DFT results

formula & symmetry & system & method & remark & integrated spin magnetization in the atom's Voronoi volume [electrons] \\
\hline
monoclinic HfO$_{2}$ & P2$_{1}$/c & Te$_\text{O}$ defect, charge -1, spin 1/2, on the O site with 3 Hf at a mean 2.08 Å, about C1 symmetry, nucleus: Hf with 6 O at 2.10 to 2.24 Å and 1 Te at 2.58 Å, with the most spin & PBEsol on HSE06 geometries & - & 0.283 \\
4H-SiC & - & Mg$_\text{Si}$-Sc$_\text{Si}$, 4H polytype, charge 0, spin 3/2, on the hexagonal site of Si and the quasi-cubic site of Si, about Cs symmetry, nucleus: Si with 4 C at 1.85 to 1.89 Å, 3.49 Å from the atom with the most spin, mean of 2 alike & r2SCAN on HSE06 geometries & the ground state is unsure & 0.001 \\
Si & - & Au$_\text{Si}$-Sb$_\text{Si}$, charge -1, spin 1/2, about Cs symmetry, nucleus: Si with 4 Si at 2.34 to 2.36 Å, 5.82 Å from the atom with the most spin, mean of 2 alike & PBEsol on HSE06 geometries & - & 0.015 \\